| Crystal | Space group | Case | experiment | Theory | Remark | Result |
|---|---|---|---|---|---|---|
| Al6As5Sb | C222 | at p = 1 GPa | - | GGA-PBEsol | - | softest optical mode frequency at q = 0 (negative if unstable) 73.14 cm^-1; lattice thermal conductivity at 300 K, averaged over x, y and z 37.02 W/(m K); direction-averaged lattice contribution to the thermal conductivity at 300 K with every element isotopically pure 37.33 W/(m K) |
| Al3Ga5P3As4Sb | Pm | - | - | PET-OMat-S+D3(BJ) (machine-learned potential) | - | longitudinal sound velocity vl (polycrystalline) 5.315 km/s; S-wave velocity of the polycrystalline material 3.019 km/s; Debye temperature ΘD from the average sound velocity 353.8 K |
| Sr3SSe2 | Immm | - | - | GGA-PBEsol | - | S-wave velocity of the polycrystalline material 2.657 km/s; Debye temperature ΘD from the average sound velocity 286.4 K |
| V3Re | Fm-3m | - | - | GGA-PBEsol | - | cell volume per atom 13.2 Å³ per atom |
| Mg2SiO4 | P-3m1 | - | Mg2SiO4 (forsterite, Pnma): band gap 7.8 eV | HLE17 | - | theoretical bandgap energy 5.94 eV |
| Al3BP3As | Pmm2 | (001) biaxial strain, ε = +1% | - | HSE | - | theoretical bandgap energy 1.49 eV |
| WTiGeSi3 | P4/mmm | - | - | PET-OMAD-S (machine-learned potential) | - | single-crystal elastic constant C44 147.8 GPa; ν (Hill average) 0.224; longitudinal sound velocity vl (polycrystalline) 6.343 km/s; S-wave velocity of the polycrystalline material 3.782 km/s; Debye temperature ΘD from the average sound velocity 517.1 K |
| ZrTiSnS6 | P3m1 | - | - | rVV10 | - | cell volume per atom 22.1 Å³ per atom |
| Pt3Cd | P-6m2 | - | - | r2SCAN+rVV10 | - | density of electronic states g(E) within roughly 0.2 eV on either side of the Fermi level 1.025 states/eV per atom; mean Fermi velocity ⟨vF⟩ 3.999 10⁵ m/s |
| MnFe2Ni | I4/mmm | - | - | GGA-PBEsol | doubtful | unit-cell edge length a 3.455 angstrom; c-axis length 7.150 angstrom; crystal density 8.770 g/cm3; ⟨dNN⟩ 2.443 angstrom |
| RaInO6I | P312 | - | - | r2SCAN+D4 | - | cell volume per atom 16.7 Å³ per atom |
| Al6N5P | P31m | - | - | r²SCAN | - | unit-cell edge length a 5.596 angstrom; c-axis length 5.160 angstrom; crystal density 3.119 g/cm3; ⟨dNN⟩ 1.927 angstrom; shortest Al–X distance (X in the first shell) 1.870 angstrom; maximum distance from Al to its first-shell neighbors 1.985 angstrom |
| LaAgSb2 | P4/nmm | - | - | HSE | - | density of electronic states g(E) within roughly 0.2 eV on either side of the Fermi level 0.155 states/eV per atom |
| Ta3Rh | Pm-3n | - | - | MS2 | - | formation energy from the elements -0.33 eV atom⁻¹ |
| LuPdCuSn | F-43m | - | - | HSE12s | - | theoretical bandgap energy 0.00 eV |
| GaAl2P2N | Imm2 | - | - | PET-OMat-S (machine-learned potential) | - | softest optical mode frequency at q = 0 (negative if unstable) 110.7 cm^-1 |